Simulation summary

According to r2SCAN+rVV10, the reaction Ge-Se + H2 → Ge-H + H-Se of one molecule with one Ge-Se bond in GeSe2 (amorphous) (at the transition state of one 2.4-Å bond, selected as giving a low product energy, whose attacked Ge carries 4 Se and whose leaving Se carries 2 Ge set at 79° to the bond) (remark: a learned potential made the glass) has an imaginary-mode wavenumber with the rest of the host held rigid of 5 cm^-1, a distance of the departing selenium atom from the attacked germanium atom of 3.94 Å, a distance between the attacked Ge and the attacking H of the molecule of 2.84 Å, a d(H_attacking–H_transferred) of 0.76 Å and an interatomic distance between the departing Se and the migrating H of 2.61 Å.